Simulation summary

* AlH2(CH3)* on Al/Sc-terminated Al3Sc(111): rev-vdW-DF2 (remark: some starts fell apart, so it may be short-lived) r_max(Al–H), adsorbate-internal bonds 1.95 Å